Simulation summary

| Crystal | Symmetry | System | Theory | Remark | Result |
|---|---|---|---|---|---|
| monoclinic Al₃Ti₂ | C2/m, no. 12 | - | PBEsol | - | minimum optical phonon frequency ω_min at the Γ point (imaginary modes negative) 191.1 1/cm; electron-phonon interaction constant lambda 0.494; electron MFP at 300 K 3.092 nm |
| tetragonal SnTaTi₂ | P4/mmm, no. 123 | - | PET-OMat-S (machine-learned potential) | without LO-TO splitting | highest-frequency Γ mode without LO–TO splitting 242 1/cm |
| monoclinic In₂AlSe₂P₂ | C2/m, no. 12 | - | HSE06 | - | minimum optical phonon frequency ω_min at the Γ point (imaginary modes negative) -98.63 1/cm |
| hexagonal Mo₃Ti₃Ge₂Si | P-62m, no. 189 | - | LDA | - | enthalpy of formation -0.6 eV atom⁻¹ |
| trigonal Ge₃Si₂C | P3m1, no. 156 | - | HSE06 | - | minimum optical phonon frequency ω_min at the Γ point (imaginary modes negative) 75.90 1/cm |
| Ta2Ru | P-3m1 | - | HSE06 | - | calculated E_g 0.0 eV |
| rhombohedral AlInZn₃S₆ | R3, no. 146 | - | PBEsol | - | incompressibility 49 GPa |
| AgGeTaO5 | C2/c | - | v2-sregTM | doubtful | direction-averaged hole mass m_h (harmonic mean) 4.514 m0 |
| ZrZn2Si | P4/mmm | - | r2SCAN | - | ρ_calc 6.585 g/cm3; mean nearest-neighbour distance 2.764 Å; lattice parameter a 3.908 Å; c 4.128 Å; mean bond length between the Zr site and its 12 nearest neighbours 2.816 Å |
| tetragonal ordered Sr₁.₅Ca₀.₅Li | P4/mmm, no. 123 | - | PBEsol | - | elastic tensor component C33 18.93 GPa; elastic tensor component C44 12.98 GPa; free-carrier plasma energy averaged over all directions 3.408 eV; unscreened plasma energy in the basal plane 3.428 eV; unscreened plasma frequency along c 3.367 eV; ρ × λ (directional average) 18.93 10⁻¹⁶ Ω m² |
| cubic InCu₄Mn | F-43m, no. 216 | uniaxially strained by +1% along [110] | PBEsol | - | calculated E_g 0.0 eV |
| monoclinic B₃AlN₃As | Cm, no. 8 | - | PBEsol | - | v_t (polycrystal) 6.051 km/s; elastic Debye temperature θ_D 968.6 K |
| AlPSnS | P3m1 | - | r2SCAN+rVV10 | - | electron band mass 0.49 m0 |
| tetragonal CaBaH₂N₂ | I4₁md, no. 109 | - | TPSS | - | volume 15 Å3/atom |
| rhombohedral ordered Mg₀.₅Cd₀.₅Se | R3m, no. 160 | cell parameters taken from MgZnSe₂ | r2SCAN | - | mean nearest-neighbour distance 2.494 Å; mean bond length between the Cd site and its 4 nearest neighbours 2.554 Å |
| tetragonal AlFeLa₂O₆ | I4/m, no. 87 | -1.5% isotropic strain within the (001) plane | optB86b-vdW+SOC | not the ground state | net magnetic moment μ 0.3 μB per atom |